Calculated properties

With r²SCAN with the coupling to phonons, we obtain for Pd<sub>3</sub>BH (space group R3c) a Sommerfeld constant γ from r2SCAN of 4.09 mJ/(mol K²).
Calculations on MgV<sub>2</sub>O<sub>3</sub> (space group P-3m1) (temperature: 300, mass of: Mg, mass: 50.9) with Boltzmann equation in r²SCAN+U, with Mg's mass set to 50.9 (remark: without scattering by spins) yield an average lattice thermal conductivity at 300 K (BTE, r2SCAN+U) with the atomic mass of one element changed of 26.89 W/m·K, a largest eigenvalue of the κ<sub>l</sub> tensor at 300 K (Peierls–Boltzmann equation, r2SCAN+U, mass of one species rescaled) of 28.28 W/m·K, a lattice thermal conductivity along the least conductive direction at 300 K (BTE, r2SCAN+U, atomic mass of one element modified) of 24.12 W/m·K, a max/min anisotropy of κ<sub>lat</sub> at 300 K from the r2SCAN+U phonon BTE with mass substitution on one element of 1.17, an average κ<sub>L</sub> without isotope scattering at 300 K (r2SCAN+U BTE, one element's mass changed) of 27.79 W/m·K and an a-axis lattice thermal conductivity at 300 K (BTE, r2SCAN+U, atomic mass of one element modified) of 28.28 W/m·K.
Calculations on PbIn<sub>8</sub>O<sub>8</sub> (space group Fm-3m) with GGA-PBEsol yield an elastic shear modulus of 12 GPa and a Young's modulus of elasticity of 36 GPa.
With r²SCAN+rVV10, we obtain for the (01-12) K<sub>2</sub>Ba<sub>6</sub>Cd<sub>7</sub>Sn<sub>9</sub>Ge<sub>30</sub> surface (space group R3) (remark: may be polar) a surface formation energy of 0.81 J m-2.
Calculations on pyrite-type PtAs<sub>2</sub> with r²SCAN yield an elastic shear modulus of 99 GPa and a Young's modulus of elasticity of 245 GPa.
Calculations on SnMoO<sub>2</sub>F<sub>6</sub> (space group Amm2) (temperature: 300) with r²SCAN+U+rVV10 yield a lattice thermal conductivity along the most conductive direction at 300 K (BTE, r2SCAN+U) of 5.99 W/m·K, an average lattice thermal conductivity of the isotopically pure crystal at 300 K (BTE, r2SCAN+U) of 4.49 W/m·K, a r2SCAN+U BTE 4ph share of heat-carrying phonon scattering at T = 300 K of 17.7 %, a thermal-conductivity-weighted median phonon mean free path Λ<sub>50</sub> at 300 K (Boltzmann transport, r2SCAN with Hubbard U) of 10.8 nm, a κ<sub>L</sub> along a at 300 K (BTE, r2SCAN+U) of 5.82 W/m·K and a lattice thermal conductivity along the b axis at 300 K (BTE, r2SCAN+U) of 1.55 W/m·K.
Calculations on KAu3SnSi2Te6 (space group R3) with r²SCAN+rVV10 yield a bulk elastic modulus of 18 GPa.
Calculations on the (103) surface of CaPt2Al2 (space group I4/mmm) with r²SCAN yield a surface formation energy of 1.19 J m-2.
With r²SCAN, we obtain for bazirite (BaZrSi<sub>3</sub>O<sub>9</sub>) an average volume per atom of 14.3 Å³ per atom.
With r²SCAN+rVV10, we obtain for the (1 0 0) zinc-blende CuI surface a surface formation energy of 0.25 J m-2.
With r²SCAN, from the optical spectrum, we obtain for LiPd2Al4 (space group R-3m) an ω<sub>p</sub>,intra of 7.75 eV.
Calculations on WO3 (space group P21/c) with r²SCAN+U, of the electrons alone, at long wavelengths yield a birefringence magnitude of 0.276 and a refractive index of 2.297. When WO3 (phase not stated) is measured, the refractive index is 2.2 (film, at 500 nm, effective index, CVD at 400 C on Si(111), as-deposited, ellipsometry).